Within GGA-PBEsol, Ge3Sn3S4Se2 (P3m1) is found to have a density of 5.359 g/cc, an average nearest-neighbor distance of 2.728 angstrom, a length of lattice vector a of 3.945 angstrom, a c-axis length of 19.78 angstrom and an average distance from the Ge site to its 6 nearest neighbors of 2.731 angstrom.
Ti2Cu3Ga (P4/mmm) was studied in HSE06 hybrid DFT, where its minimum optical phonon frequency ω$_{min}$ at the Γ point (imaginary modes negative) equals 91.48 cm-1.